Computed values

We ran r2SCAN on rhombohedral Cs$_4$MgBi$_2$ (R$\bar{3}$m) (temperature: 300) and found that its κ$_L$ along the highest-κ direction at 300 K (r2SCAN, BTE) is 0.45 W m⁻¹ K⁻¹, its average lattice thermal conductivity κ$_L$ at 300 K without isotope scattering (Boltzmann transport equation, r2SCAN) is 0.41 W m⁻¹ K⁻¹, its r2SCAN BTE 4ph share of heat-carrying phonon scattering at T = 300 K is 16.2 %, its r2SCAN BTE mean free path Λ$_{50}$ at 50% thermal conductivity accumulation at 300 K is 11.9 nm, its κ$_{lat}$ along the a axis at 300 K from the phonon Boltzmann equation in r2SCAN is 0.45 W m⁻¹ K⁻¹ and its BTE-calculated b-direction phonon thermal conductivity κ$_{ph}$ at 300 K in r2SCAN is 0.45 W m⁻¹ K⁻¹.
We ran r2SCAN on tetragonal Li$_6$MgCl$_8$ (P$\bar{4}$2m) (temperature: 300) and found that its κ$_L$ along the highest-κ direction at 300 K (r2SCAN, BTE) is 3.46 W m⁻¹ K⁻¹, its average lattice thermal conductivity κ$_L$ at 300 K without isotope scattering (Boltzmann transport equation, r2SCAN) is 3.50 W m⁻¹ K⁻¹, its r2SCAN BTE 4ph share of heat-carrying phonon scattering at T = 300 K is 19.0 %, its r2SCAN BTE mean free path Λ$_{50}$ at 50% thermal conductivity accumulation at 300 K is 15.0 nm, its κ$_{lat}$ along the a axis at 300 K from the phonon Boltzmann equation in r2SCAN is 3.40 W m⁻¹ K⁻¹ and its BTE-calculated b-direction phonon thermal conductivity κ$_{ph}$ at 300 K in r2SCAN is 3.40 W m⁻¹ K⁻¹.
We ran r2SCAN on tetragonal FeAl$_4$N$_5$ (I$\bar{4}$) (temperature: 300) (remark: without scattering by spins) and found that its κ$_L$ along the highest-κ direction at 300 K (r2SCAN, BTE) is 114.98 W m⁻¹ K⁻¹, its average lattice thermal conductivity κ$_L$ at 300 K without isotope scattering (Boltzmann transport equation, r2SCAN) is 115.87 W m⁻¹ K⁻¹, its κ$_{lat}$ along the a axis at 300 K from the phonon Boltzmann equation in r2SCAN is 114.98 W m⁻¹ K⁻¹, its BTE-calculated b-direction phonon thermal conductivity κ$_{ph}$ at 300 K in r2SCAN is 114.98 W m⁻¹ K⁻¹ and its phonon thermal conductivity along the c axis at 300 K from r2SCAN Boltzmann transport calculations is 112.45 W m⁻¹ K⁻¹.
We ran r2SCAN on trigonal ZnGeTeO$_6$ (P312) and found that its κ$_L$ along the highest-κ direction at 300 K (r2SCAN, BTE) is 8.93 W m⁻¹ K⁻¹ and its lattice thermal conductivity enhancement on isotopic purification at 300 K (r2SCAN) is 1.7 %.
When wurtzite AlSb (P63mc) (temperature: 300) is calculated with r²SCAN+rVV10, the κ$_L$ along the highest-κ direction at 300 K (r2SCAN, BTE) is 46.01 W m⁻¹ K⁻¹, the average lattice thermal conductivity κ$_L$ at 300 K without isotope scattering (Boltzmann transport equation, r2SCAN) is 46.90 W m⁻¹ K⁻¹, the r2SCAN BTE 4ph share of heat-carrying phonon scattering at T = 300 K is 22.2 %, the r2SCAN BTE mean free path Λ$_{50}$ at 50% thermal conductivity accumulation at 300 K is 270.4 nm, the κ$_{lat}$ along the a axis at 300 K from the phonon Boltzmann equation in r2SCAN is 46.01 W m⁻¹ K⁻¹ and the BTE-calculated b-direction phonon thermal conductivity κ$_{ph}$ at 300 K in r2SCAN is 46.01 W m⁻¹ K⁻¹. When AlSb (F-43m) is measured, the thermal conductivity is 0.57 W/(cm K), or 57 W/(m K) (300 K, lattice part).
When triclinic Be$_6$Al$_6$C$_3$Se$_5$S$_4$ (P1) is calculated with r2SCAN, the κ$_L$ along the highest-κ direction at 300 K (r2SCAN, BTE) is 23.21 W m⁻¹ K⁻¹ and the lattice thermal conductivity enhancement on isotopic purification at 300 K (r2SCAN) is 9.7 %.
We ran r²SCAN+rVV10 on orthorhombic Y$_3$InSe$_6$ (Cmc2$_1$) and found that its κ$_L$ along the highest-κ direction at 300 K (r2SCAN, BTE) is 2.50 W m⁻¹ K⁻¹.
We ran r2SCAN on tetragonal AcCdPO (P4/nmm) (temperature: 300) and found that its κ$_L$ along the highest-κ direction at 300 K (r2SCAN, BTE) is 8.46 W m⁻¹ K⁻¹, its average lattice thermal conductivity κ$_L$ at 300 K without isotope scattering (Boltzmann transport equation, r2SCAN) is 6.61 W m⁻¹ K⁻¹, its r2SCAN BTE 4ph share of heat-carrying phonon scattering at T = 300 K is 10.0 %, its r2SCAN BTE mean free path Λ$_{50}$ at 50% thermal conductivity accumulation at 300 K is 27.3 nm, its κ$_{lat}$ along the a axis at 300 K from the phonon Boltzmann equation in r2SCAN is 8.46 W m⁻¹ K⁻¹ and its BTE-calculated b-direction phonon thermal conductivity κ$_{ph}$ at 300 K in r2SCAN is 8.46 W m⁻¹ K⁻¹.
We ran r2SCAN on chernovite-(Y) (YAsO$_4$) (temperature: 300) and found that its κ$_L$ along the highest-κ direction at 300 K (r2SCAN, BTE) is 18.04 W m⁻¹ K⁻¹, its average lattice thermal conductivity κ$_L$ at 300 K without isotope scattering (Boltzmann transport equation, r2SCAN) is 13.46 W m⁻¹ K⁻¹, its r2SCAN BTE 4ph share of heat-carrying phonon scattering at T = 300 K is 5.3 %, its r2SCAN BTE mean free path Λ$_{50}$ at 50% thermal conductivity accumulation at 300 K is 35.6 nm, its κ$_{lat}$ along the a axis at 300 K from the phonon Boltzmann equation in r2SCAN is 11.15 W m⁻¹ K⁻¹ and its BTE-calculated b-direction phonon thermal conductivity κ$_{ph}$ at 300 K in r2SCAN is 11.15 W m⁻¹ K⁻¹.
We ran r2SCAN on triclinic BeAl$_2$SiO$_6$ (P$\bar{1}$) (temperature: 300) and found that its κ$_L$ along the highest-κ direction at 300 K (r2SCAN, BTE) is 34.13 W m⁻¹ K⁻¹, its average lattice thermal conductivity κ$_L$ at 300 K without isotope scattering (Boltzmann transport equation, r2SCAN) is 30.50 W m⁻¹ K⁻¹, its r2SCAN BTE 4ph share of heat-carrying phonon scattering at T = 300 K is 2.6 %, its r2SCAN BTE mean free path Λ$_{50}$ at 50% thermal conductivity accumulation at 300 K is 80.9 nm, its κ$_{lat}$ along the a axis at 300 K from the phonon Boltzmann equation in r2SCAN is 25.17 W m⁻¹ K⁻¹ and its BTE-calculated b-direction phonon thermal conductivity κ$_{ph}$ at 300 K in r2SCAN is 33.60 W m⁻¹ K⁻¹.
When rhombohedral InGaS$_2$ (R3m) (temperature: 300) is calculated with r²SCAN+rVV10, the κ$_L$ along the highest-κ direction at 300 K (r2SCAN, BTE) is 21.70 W m⁻¹ K⁻¹, the average lattice thermal conductivity κ$_L$ at 300 K without isotope scattering (Boltzmann transport equation, r2SCAN) is 15.44 W m⁻¹ K⁻¹, the r2SCAN BTE 4ph share of heat-carrying phonon scattering at T = 300 K is 13.1 %, the r2SCAN BTE mean free path Λ$_{50}$ at 50% thermal conductivity accumulation at 300 K is 79.5 nm, the κ$_{lat}$ along the a axis at 300 K from the phonon Boltzmann equation in r2SCAN is 21.70 W m⁻¹ K⁻¹ and the BTE-calculated b-direction phonon thermal conductivity κ$_{ph}$ at 300 K in r2SCAN is 21.70 W m⁻¹ K⁻¹.
We ran r²SCAN+rVV10 on CuCdPt2O6 (Cmmm) (temperature: 300) (remark: without scattering by spins) and found that its κ$_L$ along the highest-κ direction at 300 K (r2SCAN, BTE) is 51.98 W m⁻¹ K⁻¹, its average lattice thermal conductivity κ$_L$ at 300 K without isotope scattering (Boltzmann transport equation, r2SCAN) is 35.86 W m⁻¹ K⁻¹, its κ$_{lat}$ along the a axis at 300 K from the phonon Boltzmann equation in r2SCAN is 29.19 W m⁻¹ K⁻¹, its BTE-calculated b-direction phonon thermal conductivity κ$_{ph}$ at 300 K in r2SCAN is 23.39 W m⁻¹ K⁻¹ and its phonon thermal conductivity along the c axis at 300 K from r2SCAN Boltzmann transport calculations is 51.98 W m⁻¹ K⁻¹.
When orthorhombic Hg$_2$GaTe$_3$I (Pmn2$_1$) (temperature: 300) is calculated with r²SCAN+rVV10, the κ$_L$ along the highest-κ direction at 300 K (r2SCAN, BTE) is 0.63 W m⁻¹ K⁻¹, the average lattice thermal conductivity κ$_L$ at 300 K without isotope scattering (Boltzmann transport equation, r2SCAN) is 0.58 W m⁻¹ K⁻¹, the r2SCAN BTE 4ph share of heat-carrying phonon scattering at T = 300 K is 18.0 %, the r2SCAN BTE mean free path Λ$_{50}$ at 50% thermal conductivity accumulation at 300 K is 40.3 nm, the κ$_{lat}$ along the a axis at 300 K from the phonon Boltzmann equation in r2SCAN is 0.50 W m⁻¹ K⁻¹ and the BTE-calculated b-direction phonon thermal conductivity κ$_{ph}$ at 300 K in r2SCAN is 0.63 W m⁻¹ K⁻¹.
When monoclinic Mg$_3$HgAs$_{16}$ (C2) (temperature: 300) is calculated with r2SCAN, the κ$_L$ along the highest-κ direction at 300 K (r2SCAN, BTE) is 0.97 W m⁻¹ K⁻¹, the average lattice thermal conductivity κ$_L$ at 300 K without isotope scattering (Boltzmann transport equation, r2SCAN) is 0.84 W m⁻¹ K⁻¹, the r2SCAN BTE 4ph share of heat-carrying phonon scattering at T = 300 K is 14.0 %, the r2SCAN BTE mean free path Λ$_{50}$ at 50% thermal conductivity accumulation at 300 K is 10.1 nm, the κ$_{lat}$ along the a axis at 300 K from the phonon Boltzmann equation in r2SCAN is 0.97 W m⁻¹ K⁻¹ and the BTE-calculated b-direction phonon thermal conductivity κ$_{ph}$ at 300 K in r2SCAN is 0.97 W m⁻¹ K⁻¹.
We ran r²SCAN+rVV10 on Mg3SbAs (P3m1) (temperature: 300) and found that its κ$_L$ along the highest-κ direction at 300 K (r2SCAN, BTE) is 1.25 W m⁻¹ K⁻¹, its average lattice thermal conductivity κ$_L$ at 300 K without isotope scattering (Boltzmann transport equation, r2SCAN) is 1.15 W m⁻¹ K⁻¹, its r2SCAN BTE 4ph share of heat-carrying phonon scattering at T = 300 K is 21.0 %, its r2SCAN BTE mean free path Λ$_{50}$ at 50% thermal conductivity accumulation at 300 K is 6.8 nm, its κ$_{lat}$ along the a axis at 300 K from the phonon Boltzmann equation in r2SCAN is 1.09 W m⁻¹ K⁻¹ and its BTE-calculated b-direction phonon thermal conductivity κ$_{ph}$ at 300 K in r2SCAN is 1.09 W m⁻¹ K⁻¹.
When orthorhombic CsMgAlP$_2$ (Cccm) (temperature: 300) is calculated with r2SCAN, the κ$_L$ along the highest-κ direction at 300 K (r2SCAN, BTE) is 6.71 W m⁻¹ K⁻¹, the average lattice thermal conductivity κ$_L$ at 300 K without isotope scattering (Boltzmann transport equation, r2SCAN) is 4.58 W m⁻¹ K⁻¹, the r2SCAN BTE 4ph share of heat-carrying phonon scattering at T = 300 K is 13.9 %, the r2SCAN BTE mean free path Λ$_{50}$ at 50% thermal conductivity accumulation at 300 K is 10.9 nm, the κ$_{lat}$ along the a axis at 300 K from the phonon Boltzmann equation in r2SCAN is 1.22 W m⁻¹ K⁻¹ and the BTE-calculated b-direction phonon thermal conductivity κ$_{ph}$ at 300 K in r2SCAN is 5.52 W m⁻¹ K⁻¹.